Calculated properties

Task: estimate the DFT-PBEsol result for calcium magnesium palladium hydride (CaMgPd2H6) in No. 155.
Answer: density 5.00 g/cm³ and states at Fermi level 0.12 per eV per atom

Q: What does rev-vdW-DF2 give for rubidium gold chloride (Rb2AuCl6) in No. 65?
A: The density is 3.44 g/cm³ and the states at Fermi level is 0.055 per eV per atom.

Task: estimate the DFT-r2SCAN result for strontium ruthenium iridium boride (Sr2RuIr4B4) in No. 69.
Answer: density 11.37 g/cm³, cohesive energy 6.28 eV/atom and states at Fermi level 0.421 per eV per atom

Q: What does DFT-r2SCAN give for the Mg-Pd-Al compound MgPdAl2 in No. 225?
A: The density is 4.91 g/cm³, the energy above competing phases is 233 meV/atom, the cohesive energy is 3.56 eV/atom and the states at Fermi level is 0.43 per eV per atom.

Q: What does DFT-r2SCAN give for zirconium titanium oxide (ZrTiO4) in No. 13?
A: The density is 5.30 g/cm³, the energy above competing phases is 5 meV/atom and the cohesive energy is 7.15 eV/atom.
In the lab, ZrTiO4 (orthorhombic, Pbcn) shows a density of 5.15 g/cm³ (theoretical density from unit cell).

Q: What does r2SCAN+rVV10 give for chromium phosphide (CrP2) in No. 12?
A: The density is 5.07 g/cm³, the energy above competing phases is 56 meV/atom, the cohesive energy is 4.00 eV/atom and the states at Fermi level is 0.20 per eV per atom.

Task: estimate the DFT-r2SCAN result for Ga(H2PO2)3 in No. 148.
Answer: density 2.55 g/cm³, energy above competing phases 33 meV/atom and cohesive energy 4.01 eV/atom

Task: estimate the r2SCAN+U result for rubidium potassium cobalt fluoride (RbK2CoF6) in No. 166.
Answer: density 2.98 g/cm³ and energy above competing phases 40 meV/atom

Q: What does DFT-r2SCAN give for strontium palladium titanium oxide (Sr2PdTiO6) in No. 148?
A: The density is 5.63 g/cm³, the energy above competing phases is 8 meV/atom and the cohesive energy is 5.47 eV/atom.

Task: estimate the DFT-r2SCAN result for RbCaRhH6 in R3m.
Answer: density 2.93 g/cm³, energy above competing phases 20 meV/atom and cohesive energy 2.97 eV/atom

Task: estimate the DFT-r2SCAN result for cubic CsCaI3.
Answer: density 3.91 g/cm³, energy above competing phases 21 meV/atom and cohesive energy 3.15 eV/atom
Experimentally, CsCaI3 (Pnma) has a density of 4.1 g/cm³ (single crystal).

Q: What does DFT-r2SCAN give for PbPoO3 in No. 160?
A: The density is 8.34 g/cm³, the energy above competing phases is 66 meV/atom and the cohesive energy is 3.79 eV/atom.

Task: estimate the DFT-r2SCAN result for CaBO2(OH) in No. 4.
Answer: density 2.58 g/cm³, energy above competing phases 8 meV/atom and cohesive energy 5.76 eV/atom

Q: What does r2SCAN+rVV10 give for cesium platinum germanide (CsPt2Ge2) in No. 139?
A: The density is 9.08 g/cm³, the energy above competing phases is -32 meV/atom, the cohesive energy is 4.71 eV/atom and the states at Fermi level is 0.36 per eV per atom.

Task: estimate the r2SCAN+rVV10 result for Ca4GeS5 in No. 11.
Answer: density 2.74 g/cm³, energy above competing phases 34 meV/atom and cohesive energy 4.85 eV/atom

Q: What does DFT-r2SCAN give for yttrium sulfide (Y5S4) in No. 166?
A: The density is 4.63 g/cm³, the energy above competing phases is 26 meV/atom, the cohesive energy is 5.60 eV/atom and the states at Fermi level is 0.56 per eV per atom.